First-principles data

β-trisilicon tetranitride, neutral missing N atom (site 1 of 2), 42-atom simulation cell; optB88-vdW; net μ$_{spin}$ per cell: 1 μB; maximum spin magnetic moment on a single atom: 0.203 μB
MoSeTe (P63mc); r2SCAN+rVV10; reciprocal of the direction-averaged inverse hole effective mass: 1.087 m_0
trigonal indium aluminum gallium arsenide (InAl$_{3}$Ga$_{2}$As$_{6}$) (P3m1, trigonal), C-for-As substitution (site 2 of 6), x_C = 4.17%; GGA-PBEsol; unit cell dimension a: 4.020 Å; length of lattice vector c: 19.89 Å; mean dopant-site bond length (CN = 4): 2.141 Å; relative variation of the volume per atom: -2.433 %
orthorhombic palladium indium arsenide (Pd$_{2}$InAs) (Pmn2$_{1}$, orthorhombic), (100) facet, slab thickness = 7.1 Å; LDA; work function: 4.85 eV